Simulation summary

Formula	Symmetry	Method	Computed energy gap [eV]
CsBaUSe4	Cmcm	r²SCAN+rVV10	0.87